Q: What does CHGNet 0.3.0+D3(BJ) (machine-learned potential) give for Sr$_{2}$AsI (R$\bar{3}$m)?
A: The lowest optical phonon frequency at Γ (imaginary shown as negative) is 72.82 cm^-1.

Q: What does DFT (r2SCAN) give for InGa$_{3}$Al$_{2}$Sb$_{6}$ (P3m1)?
A: The lowest optical phonon frequency at Γ (imaginary shown as negative) is 27.76 cm^-1, the orientation-averaged phonon thermal conductivity at 300 K is 15.75 W/(m K), the lattice thermal conductivity perpendicular to the c axis at 300 K is 18.75 W/(m K) and the average κ$_{L}$ at 300 K (isotopically pure) is 15.99 W/(m K).

Q: What does DFT (PBEsol) give for Au$_{2}$GeS$_{3}$ (Cmc2$_{1}$) (remark: doubtful)?
A: The mean high-frequency relative permittivity is 7.222 and the static refractive index n(0) averaged over directions is 2.687.

Task: estimate the PET-OMat-S (machine-learned potential) result for Ga$_{3}$AlSbAs$_{3}$ (Pm).
Answer: arithmetic mean of the Voigt and Reuss shear moduli 34.93 GPa, Hill-averaged Young's modulus 86.34 GPa, highest Gamma-point phonon wavenumber of the calculated cell 321.2 cm^-1, ΔE$_{mix}$ vs. Pm Ga$_{3}$AlAs$_{4}$ and Pm Ga$_{3}$AlSb$_{4}$ 12.85 meV atom⁻¹, polycrystalline Poisson's ratio ν (Hill average) 0.236 and hardness (Vickers, empirical estimate) 5.274 GPa

Q: What does SevenNet-0 (machine-learned potential) give for CsMgBiBr$_{6}$ (P312) (remark: without LO-TO splitting)?
A: The maximum zone-center phonon frequency (no LO-TO splitting) is 187 cm^-1.

Q: What does DFT (r2SCAN) give for Be2STe (I-42d) (+3.6% biaxial strain in the (001) plane, other dimensions held)?
A: The mean nearest-neighbor separation is 2.270 Å, the shortest S–neighbor distance in the first coordination shell is 2.198 Å and the longest S–neighbour distance in the first coordination sphere is 2.198 Å.

Q: What does hybrid DFT (HSE06) give for La$_{6}$WO$_{12}$ (R$\bar{3}$)?
A: The cell volume per atom is 15.9 Å3/atom.

Q: What does DFT (PBEsol) give for MgAg$_{2}$SiS$_{4}$ (I$\bar{4}$2m) (at 2 GPa)?
A: The static dielectric constant is 8.3.